[r2SCAN+rVV10] a-SiO₂ with a surface OH coverage of 4.1 per nm², W(CO)6 adsorbed on a full inhibitor layer of (dimethylamino)trimethylsilane (bound by SiMe3(NMe2) + H* → SiC3H9* + C2H7N; 2.8 per nm²), cell footprint 1.45 nm² (remark: one patch of a glass that a learned potential made; the slab has a lower form): shortest distance from the molecule's O to an inhibitor's H = 2.57 angstrom, z(W, precursor) − z(top heavy atom, undisturbed layer) = 1.8 angstrom, adsorbate net charge from Bader analysis = -0.03 e
[r2SCAN+rVV10] bare W(110) slab, Mo(CO)6 adsorbed on a full inhibitor layer of butyl(dimethylamino)dimethylsilane (bound by SiMe2(nBu)(NMe2) → SiC8H20N* + ½ H2; 2.0 per nm²), cell footprint 1.48 nm² (remark: it binds more strongly between the inhibitors): shortest distance from the molecule's O to an inhibitor's H = 2.52 angstrom, z(Mo, precursor) − z(top heavy atom, undisturbed layer) = 0.1 angstrom, adsorbate net charge from Bader analysis = -0.09 e
[r2SCAN+rVV10] TiN(111), with a full layer of O in the places of the next N, and H on one O in three, MoO2Cl2 adsorbed on a full inhibitor layer of trimethoxy(propyl)silane (bound by Si(nPr)(OMe)3 + H* → SiC5H13O2* + CH4O; 1.8 per nm²), 1.62 nm² cell (remark: the adsorbed precursor is ionized, so this holds only at about one per cell): shortest distance from the molecule's O to an inhibitor's H = 2.26 angstrom, z(Mo, precursor) − z(top heavy atom, undisturbed layer) = -1.3 angstrom, adsorbate net charge from Bader analysis = -0.50 e
[r2SCAN+rVV10] bare Mo(110) slab, tricarbonyl(trimethylenemethane)ruthenium adsorbed on a full inhibitor layer of butanethiol (bound by BuSH → C4H9S* + ½ H2; 5.9 per nm²), less one molecule per cell,, cell footprint 1.54 nm²: shortest distance from the molecule's O to an inhibitor's H = 2.57 angstrom, z(Ru, precursor) − z(top heavy atom, undisturbed layer) = 3.2 angstrom, adsorbate net charge from Bader analysis = -0.01 e